r²SCAN predicts that NbCuTe₂ [#11] has an average volume per atom of 22.7 Å3/atom.
r2SCAN+rVV10 gives YMn₃Al₂Ga₂O₁₂ [#12] (remark: not the ground state) a largest on-site spin moment of 3.462 μB and an energy relative to the composition-weighted average of YMn₃Al₄O₁₂ and YMn₃Ga₄O₁₂ in their Im-3 forms of 3.674 meV atom⁻¹.
GGA-PBEsol gives the (100) facet of TiV₃ [#129] (film 8.9 angstroms in thickness) a calculated energy gap of 0.00 eV.
r²SCAN predicts that Sr2Zn3Ga4Ge [P-4m2] has a lattice parameter a of 4.359 angstrom and a c-axis lattice parameter of 10.76 angstrom.
mTASK gives the (001) facet of AuAsTe [#12] (film 13.1 angstroms in thickness) an ionization potential (IP) of 4.33 eV.
r²SCAN gives a Se_Sn× center in LaSnSe [#139] (supercell size: 30 atoms) a density of states within about 0.4 eV of the Fermi energy of 0.407 states/eV per atom.
HSE gives the (10-10) surface of YPo [Fm-3m] (6.3 Å film) a WF of 3.28 eV.
DFT-LDA gives the (110) facet of CaLaNiCu [#38] (film 5.7 angstroms in thickness) a WF of 2.48 eV.
rVV10 gives a Zn_Ni center in O1-NiO₂ (x_Zn = 5.56%) a net μ_spin per cell of 2 μB and a largest on-site spin moment of 0.236 μB.
r²SCAN gives a Lu_Ta center in wolframite-type ScTaO₄ (x_Lu = 25%) a lattice parameter a of 4.812 angstrom, a unit cell dimension b of 5.769 angstrom, a c-axis lattice parameter of 5.218 angstrom, a mean dopant-site bond length (CN = 6) of 2.175 angstrom and a per-atom volume change ΔV/V0 of 3.679 %.
r²SCAN gives Hg substituting for Al in Sc3InAl2N6 [Pmmm] (1 in 8) a lattice parameter a of 3.124 angstrom, a unit cell dimension b of 4.465 angstrom, a c-axis lattice parameter of 9.393 angstrom, a mean dopant-site bond length (CN = 6) of 2.400 angstrom and a per-atom volume change ΔV/V0 of 2.533 %.
optB86b-vdW gives the (110) facet of CrNi₅ [#123] (film 6.9 angstroms in thickness) (remark: doubtful: it includes the strain energy of another functional's geometry) a surface energy γ of 2.78 J/m².